## amorphous InGaZnO4 generated with a cooling rate of 270 K/ps, O atom (bonded to 1 In, 1 Ga and 1 Zn at 1.80 to 2.07 Å), defect-free quenched configuration #7
r2SCAN results
remark: such values missed their lab check; a learned potential made the glass
¹⁷O quadrupolar coupling constant C_Q: 4.94 MHz
asymmetry parameter of the nuclear quadrupole interaction: 0.23

## the gas-phase ion-pair formation e⁻ + MoO2Cl → MoO2⁺ + Cl⁻ + e⁻
ωB97M-V//ωB97X-D3(BJ) results
remark: not checked against measurements
thermodynamic threshold energy at 0 K: 9.58 eV

## cleavage of the Si–H bond in SiH(SiH3)2-H (Si cluster model) by aqueous HF2⁻, no further explicit waters, etchant at 1 mol/L, associative path
DLPNO-CCSD(T)/CBS//B3LYP-D4 plus ωB97M-V/SMD solvation results
remark: this method missed its lab check; with so few waters the separated reactants lie too high, so the etchant seems too reactive
G(reactant complex) − G(separated reactants) at 25 °C: 27.4 kJ mol⁻¹
Gibbs free energy of the first transition state (Si-F bond formation) relative to the separated reactants at 25 °C: 79.4 kJ mol⁻¹
Gibbs energy of the addition intermediate at 25 °C measured from the isolated reactants: 55.8 kJ mol⁻¹
ΔG‡ of TS2 (Si–H scission with H transfer, 25 °C) measured from the separated reactants: 76.6 kJ mol⁻¹
ΔG of the product complex vs. separated reactants (25 °C): -53.2 kJ mol⁻¹

## non-crystalline In–Ga–Zn oxide with [In]:[Ga]:[Zn] = 1:1:2, O atom (bonded to 1 In, 1 Ga and 1 Zn at 1.85 to 2.09 Å), defect-free quenched configuration #4
HSE06 on r2SCAN geometries results
remark: such values missed their lab check; a learned potential made the glass
¹⁷O quadrupolar coupling constant C_Q: 5.65 MHz

## amorphous carbon-doped silicon oxide (SiCOH) with a methyl/Si molar ratio of one third (represented by Si30C10O55H30), one He atom, lowest-energy site in one cell, centered 2.87 Å from the nearest atom of the pristine glass, shortest contact He–H 2.88 Å
rev-vdW-DF2 on r2SCAN+rVV10 geometries results
remark: not checked against measurements; the glass is a bond-switching model
gas insertion energy E_ins (w.r.t. the free gas, negative for binding): -0.04 eV

## Si3N4 (amorphous, 4.3 NH2 + 4.3 NH per nm²), surface Si atom (bonded to 5 N, and to F of the adsorbate; 3.0 Å below the adsorbate-free surface's top heavy atom) beside reacted NF3 (split into N2 (with N from the slab, with no bond to the surface), 2 × F (on Si) and HF (with H from the slab, with no bond to the surface)), adsorbed at an areal density of 0.86/nm²
PBEsol ΔSCF on r2SCAN+rVV10 geometries results
remark: its lab check passed, but had no case like this; one small patch, and a learned potential made the glass; the surface is metastable, as it has a lower form; other products may be lower
Si 2p3/2 core-electron binding energy (CEBE) from the adsorbate-free substrate's vacuum level on a scale anchored to one measured line: 105.54 eV
Si 2p3/2 chemical shift referenced to the substrate's own Si 2p3/2 line: 0.43 eV

## clean (0001) surface of ruthenium, reaction [C4H7O]* + Hf(NEtMe)4 → NEtMe* + [C4H7O]Hf(NEtMe)3* (Hf(NEtMe)4 = tetrakis(ethylmethylamido)hafnium) at a full inhibitor layer of butanal (bound by butanal → C4H7O* + ½ H2; 3.8 per nm²), cell footprint 1.57 nm², gas pressure set to 10 Pa
transition-state theory on r2SCAN+rVV10 results
remark: not checked against measurements; from a constrained structure, not a true saddle; with estimated vibrations
lg(A/s⁻¹) for the forward reaction of the adsorbed reactant, T = 250 °C: 9.7
log10[k(250 °C)/s⁻¹] for the adsorbed precursor state reacting: -7.7

## P21/c phase of HfO2, in-plane lattice fixed to the polar phase's (011) plane at -3% biaxial strain, most stable orientation of this phase
r2SCAN+rVV10 results
mean Hf charge state from Bader partitioning, positive for electron loss: 2.73 e
mean O charge state from Bader partitioning, positive for electron loss: -1.36 e

## rutile TiO2 (P42/mnm), interstitial F, with the pure elements as reservoirs
rev-vdW-DF2 with HSE06 band edges results
remark: a lower state may be missing; not checked against measurements
defect formation enthalpy with the Fermi energy at midgap: -0.01 eV
lowest-formation-energy charge state at midgap: -1 e

## gas-phase reaction Li(OH) → Li + OH
ωB97M(2)//PBE0-D3(BJ) results
remark: not checked against measurements
ΔH_diss(298 K) of the bond: 423.9 kJ mol⁻¹

## bare W(110), ordered monolayer of the thiol C8H18S (R-SH → RS* + ½ H2, R = octyl), 4.72 molecules per nm², 1 per cell
r2SCAN+rVV10 on rev-vdW-DF2 geometries results
remark: not checked against measurements
grafting energy per molecule from the vapour onto the ungrafted surface (favourable when negative): -3.13 eV
work function Φ of the uncoated substrate: 5.02 eV

## H-covered Si(100)-p(2×1) with all dimers doubly occupied (one H per dimer Si), C atom (in C4F5; bonded to 2 F and C; 3.4 Å above the adsorbate-free surface's top heavy atom) of reacted hexafluorobutadiene (split into C4F5 (on Si) and F (on Si)), adsorbed at an areal density of 0.85/nm²
r2SCAN+rVV10 results
remark: other products may be lower
d(C–F): 1.31 Å
d_C-C: 1.33 Å

## gas-phase MoBr2(CO)3 fragmentation yielding MoBr2(CO)2 and CO
r2SCAN-D4//ωB97X-D3(BJ) results
remark: not checked against measurements; a ground state's spin is unsure
BDE(0 K): 1.13 eV

## cubic-derived (Fm-3m) ZrO2 (100) film with 2 layers of metal ions and vacuum on both sides, clean slab with symmetry constraints
r2SCAN+rVV10 results
remark: not checked against measurements; keeps its phase only while its symmetry is held
mean bond length of surface oxygen with 2 cation neighbours: 2.10 Å
average Bader charge of surface O_2c: -1.25 e

## single gas-phase pair of neutral Se and Ba atoms, lowest electronic state found, positive when Ba carries the partial positive charge
scalar-relativistic r2SCAN results
dipole moment at a separation of 0.3 Å: -1.80 D
dipole moment at a separation of 0.35 Å: -2.22 D
dipole moment at a separation of 0.4 Å: -0.55 D
dipole moment at a separation of 0.45 Å: -1.74 D
dipole moment at a separation of 0.5 Å: -0.10 D
dipole moment at a separation of 0.6 Å: 0.51 D

## Cu2O(100) with 5.6 bridging OH per nm² (a model of copper's native oxide), reaction OH* + H2 → H* + H2O, 1.43 nm² cell
r2SCAN+rVV10 results
Cu-H distance of the bond formed in the reaction, in the product geometry: 1.57 Å

## bond scission of adsorbed AlI2 that gives AlI* and I* on molybdenum (321)
harmonic transition-state theory on r2SCAN+rVV10//rev-vdW-DF2 results
remark: the same calculation in rev-vdW-DF2 missed its lab check on barriers; no saddle, as the path falls straight to the products
log10(k_rev/s⁻¹) at 300 °C, per site at unit coverages: -4.3

## SiCH3 on the Si-terminated PtSi(011) surface (axes b < a < c)
rev-vdW-DF2 results
shortest adsorbate-surface Si-Si bond length: 2.40 Å
minimum adsorbate–surface Si–Pt distance: 2.41 Å
length of the C–H bond in the adsorbed state: 1.10 Å
length of the C–Si bond in the adsorbed state: 1.88 Å

## O-site N dopant in amorphous InGaZnO (In/Ga/Zn = 1/2/1), EF at the conduction band edge, referenced to half the total energies of N2 and O2
r2SCAN results
remark: a learned potential made the glass; not checked against measurements, and a related check on crystals missed
std. dev. of formation energy over sites, q = +1: 0.52 eV
std. dev. of formation energy over sites, q = -1: 0.31 eV

## YSi (Cmcm), interstitial Y
r2SCAN + defect scattering theory results
remark: not checked against measurements
orientationally averaged specific residual resistivity (dilute limit): 54.0 μΩ cm per at.%
a-axis residual resistivity per atomic percent in the dilute limit: 98.3 μΩ cm per at.%
Δρ0,b/c in the dilute limit: 51.1 μΩ cm per at.%
dilute-limit defect resistivity per at.% for current along c: 12.5 μΩ cm per at.%

## Langmuir–Hinshelwood reaction between MoONCl* and H* giving MoON* and HCl* on Mo/N-terminated beta-Mo2N(001)
harmonic transition-state theory on RPBE//rev-vdW-DF2 results
remark: only an estimate, as no saddle converged
log10 of the site-normalized forward rate constant in s⁻¹ at unit coverages, 200 °C: -14.3
log10 of the site-normalized forward rate constant in s⁻¹ at unit coverages, 300 °C: -9.5
log10 of the site-normalized forward rate constant in s⁻¹ at unit coverages, 400 °C: -6.1
log10(k_rev/s⁻¹) at 300 °C, per site at unit coverages: 11.2

## Zr5Ni4Al (No. 83), structure optimized with r2SCAN
PBEsol + Boltzmann transport with a constant mean free path results
remark: the same calculation in r2SCAN missed its lab check
apparent carrier concentration from the magnitude of the mean Hall coefficient at 295 K: 1.73 ×10²² cm⁻³
Hall mobility at 295 K divided by the mean free path in nm: 1.86 cm²/Vs

## gaseous bis(N,N'-diisopropylacetamidinato)magnesium (Mg(iPr-amd)2), C atom (bonded to 2 N and C; one of 2 alike), molecule in vacuo
HSE06 ΔSCF on r2SCAN+rVV10 geometries results
remark: its lab check passed, but lacked some of these elements
C 1s core-electron binding energy (CEBE) relative to vacuum after calibration to a single measured line: 291.81 eV
C 1s BE shift from C with 4 bonded H neighbors in CH4 vapor: 0.97 eV

## single gas-phase pair of neutral Sc and Zn atoms, lowest electronic state found, positive when Zn carries the partial positive charge
scalar-relativistic r2SCAN results
dipole moment at a separation of 1.1 Å: -6.04 D
dipole moment at a separation of 1.2 Å: -6.05 D
dipole moment at a separation of 1.3 Å: -4.98 D
dipole moment at a separation of 1.4 Å: -3.64 D
dipole moment at a separation of 1.5 Å: -2.50 D
dipole moment at a separation of 1.6 Å: -1.41 D